Calculated properties

According to PBEsol, Cs2Cu2Cd2SeS3 (Cm) (remark: doubtful: the cell and its end members may not have kept one structure) has an energy relative to the composition-weighted average of CsCuCdSe2 and CsCuCdS2 in their Cmme forms of 1.428 meV/atom.
At the HSE06 level, CsCuCdSeS (C2/m) (remark: doubtful: the cell and its end members may not have kept one structure) shows an energy relative to the composition-weighted average of CsCuCdSe2 and CsCuCdS2 in their Cmme forms of 2.226 meV/atom.